Formula	Space group	Case	Theory	Remark	Formation energy [eV]
triclinic RuPtNi2Si8	No. 2	V_Ni×, 36-atom cell, from the pure elements	MS1	doubtful: it includes the strain energy of another functional's geometry	2.46
monoclinic Na2MnSnO4	No. 10	V_O× (next to 1 Mn, 3 Na and 2 Sn), 32-atom cell, from the pure elements	DFT-LDA	doubtful: it includes the strain energy of another functional's geometry	4.26
IrCuO4	I41md	neutral Cu-on-Ir antisite, 24-atom cell, from the pure elements	DFT (PBEsol)	-	2.94
trigonal TiTa3V8	No. 156	Va_Ta× (next to 1 Ta, 3 Ti and 12 V), 36-atom cell, from the pure elements	vdW-DF3-opt2	doubtful: it includes the strain energy of another functional's geometry	5.37
La4GeAsS2	P2/m	neutral Ge-on-As antisite, 32-atom cell, from the pure elements	DFT (PBEsol)	-	1.68
PdNiIn2	Fm-3m	neutral Ni-on-Pd antisite, 32-atom cell, from the pure elements	r2SCAN meta-GGA	-	0.83
monoclinic K2Te5	No. 12	V_Te× (4-fold site), 28-atom cell, K-rich	DFT-LDA	doubtful: it includes the strain energy of another functional's geometry	0.69
tetragonal Ta8Mo	No. 139	H_i×, 27-atom cell, from the pure elements	HSE06 hybrid DFT	doubtful: it includes the strain energy of another functional's geometry	-0.68
monoclinic ordered MoP1.5As0.5	No. 8	As_P× (next to 1 As and 4 Mo), 36-atom cell, from the pure elements	MACE-MPA-0 (machine-learned potential)	-	0.82
triclinic SrAuZn11	No. 2	V_Zn× (next to 1 Au, 1 Sr and 12 Zn), 26-atom cell, from the pure elements	HSE06 hybrid DFT	doubtful: it includes the strain energy of another functional's geometry	0.82
rhombohedral La2Rh3Zn	No. 166	La_Rh×, 24-atom cell, from the pure elements	r2SCAN+rVV10+SOC	doubtful: it includes the strain energy of another functional's geometry	2.86
triclinic PbCdSnTe3	No. 1	V_Cd× (site 1 of 2), 36-atom cell, from the pure elements	r2SCAN meta-GGA	doubtful: it includes the strain energy of another functional's geometry	0.90
Y5RhAu4	P4/mmm	neutral Y-on-Au antisite (8-fold site), 40-atom cell, from the pure elements	BLYP	doubtful: it includes the strain energy of another functional's geometry	3.54
monoclinic LaAu6	No. 15	V_Au× (site 1 of 3), 28-atom cell, Au-rich	r2SCAN+SOC	doubtful: it includes the strain energy of another functional's geometry	0.80
cubic Ta7Ir	No. 200	V_Ir×, 32-atom cell, Ta-rich	r2SCAN meta-GGA	-	4.11
YSiTe3	-	V_Si× in a sheet, 40-atom cell, from the pure elements	DFT (PBEsol)	-	2.80
SrCo2Zn3	P6/mmm	neutral Sr vacancy, 36-atom cell, from the pure elements	DFT (PBEsol)	doubtful	2.63
tetragonal Sr2Pt3PdAl4	No. 115	Al_Pt× (4-fold site), 30-atom cell, from the pure elements	MACE-MPA-0 (machine-learned potential)	-	1.82
trigonal ordered Ga0.25Al0.75P0.25As0.75	No. 156	V_As× (next to 3 Al and 1 Ga), 32-atom cell, from the pure elements	r2SCAN+D4	-	4.27
orthorhombic SrAg2Al5	No. 71	V_Sr×, 32-atom cell, from the pure elements	r2SCAN+SOC	-	3.07
orthorhombic SRO	No. 20	V_Sr× (5-fold site), 40-atom cell, from the pure elements	HSE06 hybrid DFT	doubtful: it includes the strain energy of another functional's geometry	6.78
orthorhombic Sr4RuFeO8	No. 65	V_O× (next to 1 Fe), 28-atom cell, from the pure elements	r2SCAN meta-GGA	-	3.29
rhombohedral Ti2MoCo9	No. 160	V_Co× (site 2 of 3), 36-atom cell, from the pure elements	r2SCAN meta-GGA	-	-0.03
CaIrCoSi2	I-4m2	neutral O interstitial, 25-atom cell, from the pure elements	r2SCAN meta-GGA	-	-1.72
orthorhombic Ca2CoCuN2	No. 47	V_Co×, 24-atom cell, from the pure elements	MACE-MPA-0 (machine-learned potential)	-	1.18
tetragonal Ta2Nb2Mn	No. 139	V_Nb×, 25-atom cell, from the pure elements	optB86b-vdW	doubtful: it includes the strain energy of another functional's geometry	2.95
monoclinic LaZnHfAs3	No. 11	V_As× (next to 2 Hf, 3 La and 1 Zn), 24-atom cell, from the pure elements	HSE06 hybrid DFT	doubtful: it includes the strain energy of another functional's geometry	2.52
tetragonal MgAu6	No. 123	V_Mg×, 28-atom cell, Mg-rich	HSE06 hybrid DFT	doubtful: it includes the strain energy of another functional's geometry	1.99
In2GaPSb2	I-4m2	neutral Ga-on-Sb antisite, 30-atom cell, from the pure elements	r2SCAN meta-GGA	-	1.30
triclinic InAl2As3	No. 1	V_As× (site 4 of 6), 24-atom cell, from the pure elements	optPBE-vdW	doubtful: it includes the strain energy of another functional's geometry	2.02
orthorhombic ordered Ga0.375Al0.625As	No. 25	V_As× (site 5 of 6), 64-atom cell, from the pure elements	vdW-DF2	doubtful: it includes the strain energy of another functional's geometry	2.69
monoclinic CuMnSeTe	No. 8	Se_Te×, 32-atom cell, from the pure elements	PET-OMat-S (machine-learned potential)	-	-0.31